{"compound": "cubic Bi1 In1 Mg1 (110) surface", "space_group": "F-43m", "system": "7.4 Å thick", "method": "HSE06", "computed band gap [eV]": 0.00}
{"compound": "monoclinic Ge4 S3 Sn3 Te4", "space_group": "Cm", "system": "substitutional As impurity at the Te site (AsTe) (site 1 of 4), 25% As-doped", "method": "HSE06", "computed gap between filled and empty levels [eV]": 0.000}
{"compound": "tetragonal In1 Ni1 Y2 (110) surface", "space_group": "P4/mmm", "system": "4.8 Å thick", "method": "PBEsol", "density of states within about 0.2 eV of the Fermi level [states/eV per atom]": 0.861}
{"compound": "monoclinic Ag1 Ca4 Pd3 Zn2", "space_group": "C2", "method": "HSE06", "density of states within about 0.4 eV of the Fermi level [states/eV per atom]": 0.379, "energy of mixing from Ca2Pd2Zn and Ca2Ag2Zn in the Immm structure [meV/atom]": 4.059}
{"compound": "monoclinic Al1 N2 Sc1", "space_group": "Pm", "system": "substitutional Ge impurity at the Al site (GeAl) (site 3 of 4), site fraction 1/8", "method": "PBEsol", "substitution energy [eV]": 3.48}
{"compound": "tetragonal Au1 Pd1 V1", "space_group": "I4mm", "method": "r2SCAN", "remark": "without LO-TO splitting", "top optical phonon [cm-1]": 265}
{"compound": "Hf6In5Sb", "space_group": "Cmmm", "system": "(010) surface, 13.2 Å film", "method": "HSE06", "work function [eV]": 3.85}
{"compound": "In1 Rh2 Ta2", "system": "(001)-oriented film, ≈8-Å-thick layer with the outermost Ta substituted by V, indices in the ordered crystal's lattice basis", "method": "rVV10", "density of states within about 0.2 eV of the Fermi level [states/eV per atom]": 1.364, "spin polarisation near the Fermi level [%]": 74.99, "largest spin moment on one atom [μB]": 1.901}
{"compound": "LaInZnTeSe2", "space_group": "Pm", "method": "mBJ", "hole mass (harmonic mean over directions) [m_e]": 0.554}
{"compound": "monoclinic Mo1 Se10 Ta4", "space_group": "Cm", "system": "neutral vacancy on the Se sublattice (VSe) (site 1 of 10), 45-site supercell, all Δμ = 0 relative to the elemental phases", "method": "rVV10", "remark": "doubtful: it relaxed to a cell whose proportions differ from the given one's by over 8%", "defect formation energy [eV]": 2.37}
{"compound": "monoclinic Hf1 Sb2 Ta1", "space_group": "P21", "method": "r2SCAN+SOC", "density of states within about 0.4 eV of the Fermi level [states/eV per atom]": 0.445, "energy of mixing from HfSb and TaSb in the P213 structure [meV/atom]": -8.569}
{"compound": "rhombohedral N1 Y5 (11-20) surface", "space_group": "R-3m", "system": "6.9 Å thick", "method": "HSEsol", "density of states within about 0.2 eV of the Fermi level [states/eV per atom]": 1.093}